Crystal, System, Theory, Remark, BE(Ge 3d5/2) relative to E_vac of the surface prior to adsorption (single-line experimental calibration) [eV], E_B(Ge 3d5/2) − E_B(substrate Ge 3d5/2) [eV]
"bare Ge(100), with buckled dimers (p(2×2))", "surface Ge atom (bonded to 4 Ge, and to Al of the adsorbate; 1.8 Å below the adsorbate-free surface's top heavy atom) beside the adsorbed product of the step AlMe2(OiPr) → AlMe(OiPr)* + Me*, coverage 0.78 per nm²", PBEsol ΔSCF on r2SCAN+rVV10 geometries, "its lab check passed, but had no case like this; a 3p hole stands in for the 3d one; the product may have lower forms", 33.75, -0.07